Relaxed structures from a DFT study of Al(CH3)2 adsorbed on Al/Ni-terminated NiAl(110) precovered with 3.0 (EtCp) per nm²

They can include metastable forms and reference structures, such as a clean host or a free molecule. Learned potentials proposed many of the starting structures, and made any amorphous part.

A slab (Al57C37H51Ni56), relaxed in rev-vdW-DF2 with the first 56 atoms held:
201
Lattice="14.112 0 0 -4.704 11.6418 0 0 0 27.5" pbc="T T F"
Ni 0 0 6
Ni 7.056 0 6
Al 4.704 0.832 6
Al 11.76 0.832 6
Ni 2.352 1.663 6
Ni 9.408 1.663 6
Al 0 2.495 6
Al 7.056 2.495 6
Ni 4.704 3.326 6
Ni 11.76 3.326 6
Al 2.352 4.158 6
Al 9.408 4.158 6
Ni 0 4.989 6
Ni 7.056 4.989 6
Al -2.352 5.821 6
Al 4.704 5.821 6
Ni 2.352 6.652 6
Ni 9.408 6.652 6
Al 0 7.484 6
Al 7.056 7.484 6
Ni -2.352 8.316 6
Ni 4.704 8.316 6
Al 2.352 9.147 6
Al 9.408 9.147 6
Ni 0 9.979 6
Ni 7.056 9.979 6
Al -2.352 10.81 6
Al 4.704 10.81 6
Ni 3.528 0 8.037
Ni 10.584 0 8.037
Al 1.176 0.832 8.037
Al 8.232 0.832 8.037
Ni 5.88 1.663 8.037
Ni 12.936 1.663 8.037
Al 3.528 2.495 8.037
Al 10.584 2.495 8.037
Ni 1.176 3.326 8.037
Ni 8.232 3.326 8.037
Al -1.176 4.158 8.037
Al 5.88 4.158 8.037
Ni 3.528 4.989 8.037
Ni 10.584 4.989 8.037
Al 1.176 5.821 8.037
Al 8.232 5.821 8.037
Ni -1.176 6.652 8.037
Ni 5.88 6.652 8.037
Al 3.528 7.484 8.037
Al 10.584 7.484 8.037
Ni 1.176 8.316 8.037
Ni 8.232 8.316 8.037
Al -1.176 9.147 8.037
Al 5.88 9.147 8.037
Ni -3.528 9.979 8.037
Ni 3.528 9.979 8.037
Al 1.176 10.81 8.037
Al 8.232 10.81 8.037
Ni 0.002 0.032 10.028
Al 4.71 0.848 10.034
Ni 2.311 1.651 10.006
Al 9.41 4.171 9.993
Ni 2.37 6.649 10.037
Ni 9.418 6.641 10.027
Al 9.418 9.138 10.01
Al 2.313 9.154 10.035
Al -2.371 10.799 10.015
Ni 7.054 0.023 10.069
Al 11.757 0.838 10.092
Ni 9.397 1.681 10.094
Al -0.007 2.49 10.101
Al 7.063 2.513 10.089
Ni 11.761 3.317 10.053
Al 2.332 4.129 10.07
Ni -0.042 4.96 10.063
Ni 7.029 5.015 10.08
Al 4.701 5.832 10.134
Al -2.348 5.852 10.074
Al -0.017 7.485 10.061
Al 7.038 7.496 10.079
Ni -2.325 8.313 10.111
Ni 4.719 8.342 10.108
Ni -0.02 9.973 10.123
Ni 7.048 9.99 10.066
Al 4.723 10.839 10.068
Ni 4.725 3.365 10.172
Ni 8.274 8.37 11.946
Ni -3.54 9.945 11.947
Ni 3.466 9.997 11.897
Ni -1.22 11.627 11.9
Ni 5.84 1.692 12.006
Al 3.438 2.446 12.036
Ni 8.333 3.47 11.989
Ni 10.526 4.989 11.988
Al 1.176 5.816 11.954
Ni 1.126 8.351 12.04
Al 8.294 10.81 12.04
Ni 10.587 0.018 12.101
Ni 12.938 1.656 12.123
Al 10.573 2.505 12.094
Al -1.289 4.202 12.077
Ni 3.421 4.927 12.099
Al 8.213 5.926 12.086
Ni -1.125 6.637 12.133
Al 3.473 7.563 12.068
Al 1.208 0.747 12.185
Al 8.213 0.849 12.207
Ni 1.05 3.351 12.185
Al 5.968 4.177 12.25
Ni 5.846 6.812 12.169
Al 10.563 7.473 12.172
Al 5.931 9.246 12.229
Al 1.187 10.853 12.213
Al -1.25 9.208 12.273
H 5.777 2.023 13.71
H 10.521 0.032 13.915
C 6.389 1.075 13.91
C 4.541 6.827 13.949
C -0.425 3.062 14.009
C 3.432 5.846 13.97
H 1.014 8.3 14.017
C 4.03 4.551 14.089
C 5.78 6.107 14.131
C -0.076 8.08 14.078
C 6.038 10.564 14.062
C 13.277 1.671 14.203
Al 9.604 4.442 14.155
C 0.988 3.169 14.334
H -1.123 3.868 14.286
C 5.488 4.665 14.288
C -0.596 6.743 14.312
H 8.332 2.082 14.391
H 0.054 5.872 14.422
H 2.461 6.109 14.399
H 4.433 7.82 14.385
C 7.692 1.213 14.525
H 3.496 3.695 14.49
H 8.262 10.61 14.543
H -0.037 11.482 14.511
C 5.733 0.003 14.616
H 12.286 1.406 14.565
H 6.631 6.577 14.623
C -1.039 8.987 14.64
H 3.929 9.942 14.575
C 0.34 0.992 14.7
H 1.441 4.104 14.664
H 3.557 1.758 14.811
C 1.404 1.877 14.826
C 4.99 9.865 14.813
H -0.91 10.052 14.773
C 7.271 10.242 14.786
H 8.711 6.883 14.882
H -4.321 11.598 15.029
C -1.805 6.887 15.054
H 10.452 2.059 15.154
C -2.083 8.246 15.244
H 7.13 3.754 15.392
C 8.959 5.918 15.352
H -2.397 6.053 15.422
C 2.702 1.524 15.473
H 5.611 2.891 15.501
C 10.287 3.096 15.482
C 6.045 3.903 15.486
H 9.926 8.608 15.461
C 7.758 0.313 15.605
H 2.733 0.429 15.608
C 1.864 11.206 15.671
C 6.974 9.4 15.834
H 11.242 3.463 15.9
H 8.096 5.589 15.948
C 5.554 9.18 15.872
H -3.145 9.973 15.858
C -3.24 8.879 15.959
H 9.766 6.103 16.08
H 8.599 0.214 16.291
H 9.573 3.059 16.324
H 1.28 9.222 16.261
H 7.696 8.97 16.529
H 3.764 8.309 16.646
H 2.82 3.305 16.741
C 1.528 10.194 16.726
C 2.888 2.211 16.833
C 5.733 4.577 16.828
H 4.659 4.797 16.927
H 6.28 5.524 16.943
H 5.21 7.337 16.907
C 4.833 8.373 16.909
H -0.563 10.762 17.041
H 3.87 1.967 17.263
C -3.312 8.516 17.448
H 2.418 10.027 17.352
H 2.108 1.887 17.537
H 10.685 7.432 17.591
C 0.359 10.623 17.624
H 6.024 3.921 17.663
H 9.944 9.012 17.931
H -2.396 8.827 17.971
H 0.587 11.574 18.129
C 4.987 8.951 18.323
H 0.157 9.863 18.394
H 4.601 9.98 18.373
H 6.045 8.982 18.621
H 4.444 8.342 19.061

A slab (Al57C37H51Ni56), relaxed in rev-vdW-DF2 with the first 56 atoms held:
201
Lattice="14.112 0 0 -4.704 11.6418 0 0 0 27.5" pbc="T T F"
Ni 0 0 6
Ni 7.056 0 6
Al 4.704 0.832 6
Al 11.76 0.832 6
Ni 2.352 1.663 6
Ni 9.408 1.663 6
Al 0 2.495 6
Al 7.056 2.495 6
Ni 4.704 3.326 6
Ni 11.76 3.326 6
Al 2.352 4.158 6
Al 9.408 4.158 6
Ni 0 4.989 6
Ni 7.056 4.989 6
Al -2.352 5.821 6
Al 4.704 5.821 6
Ni 2.352 6.652 6
Ni 9.408 6.652 6
Al 0 7.484 6
Al 7.056 7.484 6
Ni -2.352 8.316 6
Ni 4.704 8.316 6
Al 2.352 9.147 6
Al 9.408 9.147 6
Ni 0 9.979 6
Ni 7.056 9.979 6
Al -2.352 10.81 6
Al 4.704 10.81 6
Ni 3.528 0 8.037
Ni 10.584 0 8.037
Al 1.176 0.832 8.037
Al 8.232 0.832 8.037
Ni 5.88 1.663 8.037
Ni 12.936 1.663 8.037
Al 3.528 2.495 8.037
Al 10.584 2.495 8.037
Ni 1.176 3.326 8.037
Ni 8.232 3.326 8.037
Al -1.176 4.158 8.037
Al 5.88 4.158 8.037
Ni 3.528 4.989 8.037
Ni 10.584 4.989 8.037
Al 1.176 5.821 8.037
Al 8.232 5.821 8.037
Ni -1.176 6.652 8.037
Ni 5.88 6.652 8.037
Al 3.528 7.484 8.037
Al 10.584 7.484 8.037
Ni 1.176 8.316 8.037
Ni 8.232 8.316 8.037
Al -1.176 9.147 8.037
Al 5.88 9.147 8.037
Ni -3.528 9.979 8.037
Ni 3.528 9.979 8.037
Al 1.176 10.81 8.037
Al 8.232 10.81 8.037
Ni 11.75 3.316 10.043
Ni 7.068 4.989 10.028
Ni 9.402 6.609 9.997
Al 9.41 9.129 10.017
Al -2.365 10.802 10.006
Ni 7.117 0.049 10.066
Al 4.745 0.833 10.064
Al 11.776 0.84 10.065
Ni 2.371 1.671 10.068
Ni 9.41 1.653 10.067
Al 0.001 2.488 10.084
Al 7.091 2.517 10.074
Ni 4.698 3.31 10.076
Al 9.381 4.139 10.078
Al 2.362 4.151 10.055
Ni 0.015 4.998 10.102
Al 4.697 5.844 10.058
Al 11.755 5.809 10.074
Ni 2.326 6.645 10.118
Al -0.006 7.481 10.145
Al 7.022 7.479 10.067
Ni -2.354 8.277 10.065
Ni 4.712 8.339 10.064
Al 2.336 9.149 10.059
Ni 0.008 9.957 10.056
Ni 7.065 9.987 10.136
Al 4.747 10.82 10.064
Ni 9.37 11.633 10.071
Ni 8.233 8.337 11.917
Ni -3.518 9.953 11.939
Ni 3.544 10.02 11.943
Ni -1.201 11.584 11.914
Ni 10.656 0.018 12.044
Ni 1.229 3.279 12.022
Al 5.852 4.213 12.004
Ni 3.551 4.991 12.009
Al 1.186 0.76 12.079
Ni 5.975 1.705 12.069
Ni 12.922 1.687 12.108
Al 10.551 2.554 12.064
Al -1.209 4.152 12.062
Ni 10.53 4.964 12.066
Al 1.155 5.809 12.133
Al 8.228 5.865 12.085
Ni -1.345 6.671 12.143
Ni 5.821 6.675 12.087
Al 10.475 7.477 12.108
Al 3.516 7.551 12.093
Al -1.217 9.165 12.105
Al 1.191 10.881 12.053
Al 8.337 0.807 12.207
Al 3.577 2.378 12.173
Ni 8.185 3.379 12.236
Ni 1.186 8.487 12.175
Al 8.322 10.76 12.225
Al 5.836 9.172 12.275
H 6.098 1.761 13.872
H 1.431 3.396 13.874
H 10.923 0.11 14.011
C 12.028 0.244 14.039
C 7.219 1.944 13.952
C 2.545 3.244 13.958
C -1.108 7.705 14.045
H 3.139 5.413 14.067
C -0.649 6.348 14.092
C 0.816 6.324 14.145
C 1.238 7.734 14.128
C 0.09 8.597 14.113
C 12.619 1.555 14.237
H 5.969 6.133 14.179
H 7.365 8.322 14.243
C 3.402 4.376 14.272
H 11.991 2.432 14.388
Al 10.138 4.799 14.428
C 5.526 7.112 14.39
C 6.287 8.344 14.406
C 7.589 3.247 14.491
H 6.937 4.116 14.467
H -1.245 5.545 14.509
H -2.061 8.012 14.483
H 2.182 8.066 14.56
H -0.658 10.592 14.573
C 8.24 10.93 14.603
H 3.224 11.534 14.629
C 8.03 0.977 14.695
H 2.688 1.119 14.7
C 3.102 2.125 14.69
H 1.301 5.619 14.83
H 8.046 9.88 14.77
H 1.056 10.334 14.912
C -0.279 1.354 14.973
C 0.062 9.852 14.967
H 8 6.284 15.101
H 9.505 7.206 15.135
C 4.386 3.945 15.175
C 4.387 7.324 15.203
C 5.578 9.262 15.231
H -3.034 10.419 15.195
C 9.327 11.631 15.188
H 0.364 2.148 15.351
C 4.207 2.569 15.437
C 9.068 6.215 15.358
C 8.55 3.047 15.504
H 3.653 6.578 15.497
H 5.912 10.263 15.483
C 8.835 1.66 15.614
H -1.59 3.946 15.557
H 5.142 4.577 15.641
C 4.417 8.637 15.716
C 11.526 4.322 15.83
C -3.665 10.964 15.926
H 5.161 0.742 16.015
H 8.809 3.791 16.256
H 1.68 0.09 16.387
H 10.794 1.292 16.42
C 5.002 1.757 16.416
H 11.676 5.263 16.39
C -0.283 9.51 16.423
H 3.105 10.194 16.437
H 6.003 2.202 16.538
H 11.108 3.596 16.545
H 9.133 6.07 16.452
H -1.295 9.087 16.5
C 9.738 1.05 16.645
H 9.368 9.167 16.569
H 4.95 11.599 16.589
C 3.458 9.189 16.731
H 2.564 8.546 16.766
H 0.419 8.77 16.835
C 9.952 9.991 17.004
H -0.247 10.409 17.057
H -3.317 9.547 17.554
H 3.331 1.188 17.712
H 9.308 10.511 17.729
C 4.321 1.662 17.79
C 9.41 1.503 18.073
C 4.07 9.26 18.138
H 4.969 9.893 18.149
H 9.53 2.59 18.192
H 4.176 2.664 18.222
H 8.371 1.249 18.334
H 4.93 1.072 18.493
H 4.368 8.257 18.479
H 10.076 1.014 18.799
H 3.351 9.673 18.863

A slab (Al57C37H51Ni56), relaxed in rev-vdW-DF2 with the first 56 atoms held:
201
Lattice="14.112 0 0 -4.704 11.6418 0 0 0 27.5" pbc="T T F"
Ni 0 0 6
Ni 7.056 0 6
Al 4.704 0.832 6
Al 11.76 0.832 6
Ni 2.352 1.663 6
Ni 9.408 1.663 6
Al 0 2.495 6
Al 7.056 2.495 6
Ni 4.704 3.326 6
Ni 11.76 3.326 6
Al 2.352 4.158 6
Al 9.408 4.158 6
Ni 0 4.989 6
Ni 7.056 4.989 6
Al -2.352 5.821 6
Al 4.704 5.821 6
Ni 2.352 6.652 6
Ni 9.408 6.652 6
Al 0 7.484 6
Al 7.056 7.484 6
Ni -2.352 8.316 6
Ni 4.704 8.316 6
Al 2.352 9.147 6
Al 9.408 9.147 6
Ni 0 9.979 6
Ni 7.056 9.979 6
Al -2.352 10.81 6
Al 4.704 10.81 6
Ni 3.528 0 8.037
Ni 10.584 0 8.037
Al 1.176 0.832 8.037
Al 8.232 0.832 8.037
Ni 5.88 1.663 8.037
Ni 12.936 1.663 8.037
Al 3.528 2.495 8.037
Al 10.584 2.495 8.037
Ni 1.176 3.326 8.037
Ni 8.232 3.326 8.037
Al -1.176 4.158 8.037
Al 5.88 4.158 8.037
Ni 3.528 4.989 8.037
Ni 10.584 4.989 8.037
Al 1.176 5.821 8.037
Al 8.232 5.821 8.037
Ni -1.176 6.652 8.037
Ni 5.88 6.652 8.037
Al 3.528 7.484 8.037
Al 10.584 7.484 8.037
Ni 1.176 8.316 8.037
Ni 8.232 8.316 8.037
Al -1.176 9.147 8.037
Al 5.88 9.147 8.037
Ni -3.528 9.979 8.037
Ni 3.528 9.979 8.037
Al 1.176 10.81 8.037
Al 8.232 10.81 8.037
Ni -0.006 0.016 10.047
Al 4.682 0.842 10.014
Ni 2.306 1.67 10.05
Ni 9.389 1.698 10.049
Ni 11.744 3.333 10.038
Al 2.347 4.152 10.042
Al 9.393 4.181 10.005
Ni -0.065 4.951 10.042
Ni 2.362 6.687 10.036
Ni 9.406 6.658 10.03
Al -0.036 7.486 10.034
Al 9.402 9.152 10.019
Al -2.366 10.81 10.041
Ni 7.041 0.036 10.113
Al 11.791 0.866 10.055
Al -0.024 2.478 10.088
Al 7.063 2.528 10.06
Ni 4.717 3.386 10.096
Ni 7.026 5.013 10.089
Al -2.367 5.859 10.07
Al 4.704 5.864 10.141
Al 7.031 7.511 10.091
Ni -2.344 8.323 10.101
Al 2.334 9.191 10.085
Ni -0.017 9.974 10.127
Ni 7.027 9.995 10.07
Al 4.678 10.842 10.069
Ni 4.734 8.388 10.158
Ni 10.604 0.064 11.903
Ni 5.83 1.682 11.901
Al 1.148 5.799 11.902
Ni 3.517 0.006 11.954
Ni 1.131 3.336 12.049
Ni 8.304 3.445 12.016
Ni 10.509 4.989 11.982
Ni 1.079 8.322 11.999
Ni 8.26 8.395 11.966
Ni -3.566 9.96 11.963
Ni 3.536 10.032 12.041
Al 3.519 2.464 12.054
Al 10.56 2.496 12.077
Al -1.298 4.186 12.063
Ni 3.378 4.984 12.094
Al 8.205 5.924 12.096
Ni -1.153 6.61 12.112
Al 3.483 7.542 12.068
Al 8.254 10.855 12.086
Al 1.22 0.765 12.184
Al 8.189 0.962 12.248
Ni 12.938 1.71 12.201
Al 5.941 4.122 12.204
Ni 5.868 6.855 12.168
Al 10.549 7.48 12.173
Al -1.279 9.199 12.251
Al 1.143 10.908 12.268
Al 5.98 9.294 12.582
H 1.005 8.121 13.805
H 3.703 9.836 13.827
C -0.111 7.933 13.894
C -0.58 2.962 13.992
C 3.455 5.984 13.976
C 4.632 6.899 13.988
C 3.069 10.761 13.971
C 0.867 3.206 14.115
Al 9.565 4.239 14.131
C 3.955 4.641 14.068
C 5.812 6.072 14.108
C 5.416 4.661 14.197
H 0.243 5.753 14.241
C -0.494 6.559 14.215
C 13.286 1.575 14.328
H -1.3 3.733 14.306
H 9.42 0.552 14.445
H 2.504 6.293 14.419
C 8.356 0.332 14.489
H 3.375 3.825 14.502
H 1.243 4.155 14.502
H 4.593 7.854 14.526
H 6.479 10.819 14.467
C 1.427 1.966 14.602
H 6.705 6.447 14.604
H 8.327 8.856 14.616
H 1.191 9.743 14.627
C 1.756 10.664 14.558
H 12.328 1.201 14.677
C -0.969 8.78 14.702
C 0.43 1.003 14.754
H 8.681 6.676 14.845
C 6.26 9.78 14.766
H -0.906 9.865 14.78
H 9.651 10.505 14.811
H 2.473 1.809 14.873
H 5.674 2.722 15.036
H 7.128 3.698 15.055
H 10.594 1.947 15.216
C 6.039 3.744 15.222
C -1.508 6.62 15.207
C 7.397 8.946 15.179
C 9.055 5.756 15.31
C 7.444 0.885 15.42
C -4.112 11.336 15.448
C 6.285 0.107 15.462
C 10.322 2.973 15.491
C -1.806 7.958 15.493
H -3.036 11.164 15.61
H 4.173 0.287 15.699
H -1.934 5.751 15.706
H 9.994 6.024 15.82
C 5.28 9.605 15.847
H 11.22 3.44 15.936
H 7.63 1.772 16.02
H 4.345 10.148 15.962
H 8.347 5.441 16.094
H 10.306 8.443 16.098
C 5.083 0.313 16.331
H 9.583 2.908 16.309
C 7.074 8.286 16.34
C -2.784 8.445 16.52
H 8.163 11.456 16.631
C 5.743 4.178 16.662
H 5.117 1.317 16.783
C 5.76 8.698 16.765
H -2.551 9.494 16.753
C 9.244 11.325 16.786
H 4.66 4.168 16.866
H 6.108 5.2 16.851
H 7.705 7.562 16.856
H 0.211 9.886 17.03
H 9.379 10.367 17.307
H 0.191 0.494 17.44
H 6.229 3.507 17.389
C 0.259 10.903 17.445
H 11.065 6.586 17.656
C -2.772 7.637 17.821
H 4.865 7.133 17.922
C 5.056 8.221 17.999
H -0.647 11.069 18.047
H 4.066 8.704 18.058
H 1.13 10.952 18.115
H -1.774 7.654 18.283
H 10.62 8.056 18.54
H 6.83 7.998 19.257
C 5.848 8.494 19.284
H 6.023 9.573 19.408
H 5.309 8.128 20.17

A slab (Al57C37H51Ni56), relaxed in rev-vdW-DF2 with the first 56 atoms held:
201
Lattice="14.112 0 0 -4.704 11.6418 0 0 0 27.5" pbc="T T F"
Ni 0 0 6
Ni 7.056 0 6
Al 4.704 0.832 6
Al 11.76 0.832 6
Ni 2.352 1.663 6
Ni 9.408 1.663 6
Al 0 2.495 6
Al 7.056 2.495 6
Ni 4.704 3.326 6
Ni 11.76 3.326 6
Al 2.352 4.158 6
Al 9.408 4.158 6
Ni 0 4.989 6
Ni 7.056 4.989 6
Al -2.352 5.821 6
Al 4.704 5.821 6
Ni 2.352 6.652 6
Ni 9.408 6.652 6
Al 0 7.484 6
Al 7.056 7.484 6
Ni -2.352 8.316 6
Ni 4.704 8.316 6
Al 2.352 9.147 6
Al 9.408 9.147 6
Ni 0 9.979 6
Ni 7.056 9.979 6
Al -2.352 10.81 6
Al 4.704 10.81 6
Ni 3.528 0 8.037
Ni 10.584 0 8.037
Al 1.176 0.832 8.037
Al 8.232 0.832 8.037
Ni 5.88 1.663 8.037
Ni 12.936 1.663 8.037
Al 3.528 2.495 8.037
Al 10.584 2.495 8.037
Ni 1.176 3.326 8.037
Ni 8.232 3.326 8.037
Al -1.176 4.158 8.037
Al 5.88 4.158 8.037
Ni 3.528 4.989 8.037
Ni 10.584 4.989 8.037
Al 1.176 5.821 8.037
Al 8.232 5.821 8.037
Ni -1.176 6.652 8.037
Ni 5.88 6.652 8.037
Al 3.528 7.484 8.037
Al 10.584 7.484 8.037
Ni 1.176 8.316 8.037
Ni 8.232 8.316 8.037
Al -1.176 9.147 8.037
Al 5.88 9.147 8.037
Ni -3.528 9.979 8.037
Ni 3.528 9.979 8.037
Al 1.176 10.81 8.037
Al 8.232 10.81 8.037
Ni 9.411 1.645 10.025
Ni 11.746 3.293 10.033
Ni 7.08 4.97 10.011
Ni 9.427 6.596 9.998
Al 7.071 7.474 10.047
Al 2.354 9.143 10.043
Al 9.417 9.112 10.019
Al -2.356 10.788 10.028
Al 4.721 10.791 10.019
Ni 7.107 0.053 10.057
Al 4.754 0.821 10.07
Al 11.799 0.82 10.077
Ni 2.393 1.658 10.082
Al 0.017 2.444 10.099
Al 7.101 2.515 10.096
Ni 4.717 3.295 10.115
Al 2.384 4.137 10.05
Al 9.383 4.115 10.085
Ni 0.002 4.945 10.071
Al -2.334 5.798 10.081
Al 4.706 5.808 10.055
Ni 2.364 6.64 10.067
Al -0.008 7.467 10.136
Ni -2.334 8.288 10.084
Ni 4.752 8.323 10.069
Ni 0 9.931 10.086
Ni 7.071 9.966 10.142
Ni 9.381 11.597 10.092
Ni 8.277 8.31 11.939
Ni -3.549 9.903 11.945
Ni 3.563 9.996 11.936
Ni -1.169 11.576 11.924
Ni 5.87 11.579 11.915
Ni 1.262 3.302 12.021
Al 5.886 4.231 12.041
Ni 10.556 4.892 12.012
Al 1.156 5.837 12.015
Ni 5.915 6.655 11.965
Al 1.215 0.726 12.107
Ni 6.003 1.711 12.091
Al 10.581 2.437 12.072
Al -1.193 4.032 12.066
Ni 3.534 4.969 12.078
Al 8.254 5.853 12.107
Al 10.554 7.415 12.113
Al 3.585 7.485 12.068
Ni 1.304 8.371 12.109
Al 1.206 10.841 12.053
Al 8.338 0.791 12.221
Ni 12.972 1.569 12.152
Al 3.6 2.358 12.212
Ni -1.212 6.452 12.187
Al -1.211 9.152 12.197
Ni 8.264 3.364 12.339
Al 5.867 9.116 12.355
Al 8.284 10.735 12.385
H 1.375 3.499 13.846
H 6.087 1.863 13.879
C 2.494 3.428 13.943
C 7.217 1.989 13.973
C 0.067 6.389 13.987
C 1.155 7.406 13.988
C 0.532 8.687 14.139
C -1.183 7.108 14.156
C 12.751 1.202 14.263
H 11.885 1.87 14.269
C 3.281 4.611 14.257
Al 9.93 4.574 14.336
H 2.869 5.614 14.286
C -0.907 8.533 14.296
H 2.134 7.226 14.435
C 7.628 3.277 14.542
H 6.991 4.161 14.533
H 0.205 5.417 14.471
C 5.867 8.701 14.479
H 6.944 8.905 14.509
H 1.074 9.559 14.5
H 6.829 10.993 14.499
C 7.832 11.414 14.535
C 3.127 2.325 14.626
H 5.99 6.454 14.597
C 7.937 0.981 14.746
H 2.721 1.318 14.67
H -2.042 6.655 14.651
H 3.065 11.55 14.652
H 8.136 6.548 14.842
C 5.437 7.36 14.838
H -2.679 9.692 14.766
H -0.668 11.23 14.91
C -0.19 1.56 15.001
H -1.642 4.18 14.998
H 0.208 2.567 15.089
C 4.316 4.2 15.14
C 4.916 9.593 15.116
H 4.955 10.675 15.052
H 9.803 6.961 15.222
C -1.735 9.377 15.247
C 9.07 6.135 15.254
C 4.218 2.826 15.383
H 8.789 8.844 15.406
C 8.835 10.984 15.442
C 11.498 4.097 15.51
C 8.52 3.005 15.613
H 5.04 4.857 15.619
C 4.294 7.461 15.615
C 0.288 0.438 15.676
C 8.734 1.608 15.714
C 3.963 8.847 15.793
C -0.986 10.598 15.756
H 5.254 1.059 16.047
H 11.464 3.1 15.971
H 3.751 6.637 16.078
H -2.022 8.733 16.101
C 8.922 9.662 16.133
H 1.165 0.412 16.322
H 11.493 4.835 16.334
H 8.891 5.911 16.323
H -0.09 10.315 16.33
H 10.637 0.861 16.362
C 5.029 2.077 16.399
H 8.798 3.722 16.382
H 2.596 10.376 16.45
H -1.622 11.202 16.416
H 6 2.58 16.535
H 1.95 8.732 16.529
H 9.931 9.536 16.554
C 2.862 9.333 16.691
C 9.606 0.963 16.755
H 6.862 9.602 16.886
H 4.557 11.578 16.937
C 7.891 9.515 17.265
H 3.328 1.524 17.665
H 7.992 8.531 17.747
C 4.313 2.004 17.756
H 10.102 2.718 17.975
H 8.042 10.293 18.03
C 9.654 1.719 18.085
H 4.152 3.013 18.164
C 3.247 9.238 18.177
H 4.14 9.844 18.393
H 4.908 1.43 18.483
H 8.645 1.844 18.506
H 3.48 8.198 18.452
H 10.263 1.166 18.815
H 2.427 9.587 18.822
